First-principles data

compound; space group; system; method; theoretical Eg [eV]; expt.
Cu₆AlAg; Cmmm; -; r²SCAN; 0.00; -
zinc-blende BP; F4̄3m; -; MGGAC; 1.82; band gap = 2.1 eV (zincblende, 300 K)
Heusler VNi₂Al; -; (110) surface, 6.1 Å thick; r²SCAN; 0.00; bulk VNi2Al (Heusler, Fm-3m): band gap = 0 eV (a metal, no gap)
Mn2Ga3; P4/m; -; HISS; 0.00; -
Ac2S2Te; P-3m1; (11-20) surface, 9.7 Å film; PBEsol; 1.88; -
Ca₂Ni; Pnma; (010) surface, 3.9 Å thick; HSE06; 0.00; -
AuInSb; F-43m; (110) surface, 11.8 Å film; HSE06; 0.00; -
Pb₃ZnSTe₃; Amm2; (110) surface, 10.3 Å thick; HSE06; 1.62; -